Calculations on Sb2AsS2 (space group C2/m, no. 12) with r2SCAN+rVV10 shifted to the HSE06 gap yield a refractive index n_a at 589 nm of 3.68, a refractive index along c* at a wavelength of 589 nm of 4.48 and a real part of the refractive index for E ∥ b at 589 nm of 4.83.
Calculations on Na2U3Po6 (space group C2/m, no. 12) with r2SCAN+rVV10 yield a shortest U–Po bond length of 3.20 Å and a shortest Na–Po bond length of 3.26 Å.
Calculations on ThHf2N4 (space group Cmcm, no. 63) with r²SCAN yield an unsigned quadrupole coupling constant (QCC) of Hf of 1149 MHz and a highest NQR transition frequency for Hf of 238 MHz.
With r²SCAN, we obtain for Cu3Zn2Ga8 (space group P2/m, no. 10) a formation enthalpy of 0.01 eV/atom.